Simulation summary

r2SCAN+rVV10 gives the (101) surface of RhAsO4 in I41md (remark: may be polar) an E_surf of 1.64 J m-2.
r2SCAN+rVV10 gives the (001) surface of CsHf2TiTe2 in P4/mmm (another cut) an E_surf of 0.65 J m-2.
DFT (r2SCAN) predicts that the (001) surface of Sr2Pt2Cd in Immm has an E_surf of 0.72 J m-2.
r2SCAN+rVV10 predicts that the (001) surface of Cs2PdPt2S4 in Fddd has an E_surf of 0.17 J m-2.
DFT (r2SCAN) gives the (221) surface of YNb3O3 in Pm-3m an E_surf of 1.06 J m-2.
DFT (PBE) predicts that the (001) surface of Ce2Os in I4/mmm has an E_surf of 0.83 J m-2.
DFT (PBE) predicts that the (001) surface of LiMgHf2Sb2 in P-4m2 has an E_surf of 0.43 J m-2.
DFT (r2SCAN) gives the (110) surface of MgPd2Zn in Fm-3m an E_surf of 1.23 J m-2.